Calculations on the gas-phase DI channel e⁻ + IrBr₂ → 2e⁻ + IrBr⁺ + Br with CCSD(T)//ωB97X-D3(BJ) (remark: not checked against measurements) yield a thermodynamic threshold energy at 0 K of 12.22 eV.

With PBE0-D3(BJ)//ωB97X-D3(BJ), we obtain for the gas-phase dissociative electron attachment e⁻ + IrF2 → IrF⁻ + F (remark: not checked against measurements) a thermodynamic threshold energy at 0 K of 3.14 eV.